Simulation summary

[rev-vdW-DF2] *RuH(PF3)4 → *RuH(PF3)3 + *PF3 on the Al-terminated (100) facet of RuAl: TS Ru···P distance (bond cleavage) = 2.70 Å, abs(ν_imag) at the TS, rigid slab = 168 cm^-1, total net Bader charge of the adsorbed species in the TS geometry = -1.25 e, zero-point energy correction to the forward activation energy = 0.00 eV
[rev-vdW-DF2] Ru(PF3)4* dissociation into Ru(PF3)3* and PF3* on Ru(0001) (remark: the saddle has no imaginary mode on a rigid slab): TS Ru···P distance (bond cleavage) = 2.37 Å, total net Bader charge of the adsorbed species in the TS geometry = -0.60 e, zero-point energy correction to the forward activation energy = -0.01 eV